First-principles data

crystal	symmetry	system	functional	remark	result
Co2PtNiAl2	P4mm	(110) surface, 3.9 Å film	PBEsol+SOC	doubtful: it includes the strain energy of another functional's geometry	surface energy 2.26 J/m²
RhTeBr	-	neutral missing Rh atom in a sheet, pure-element reservoirs, 36-atom supercell	GGA-PBEsol	-	formation energy 1.68 eV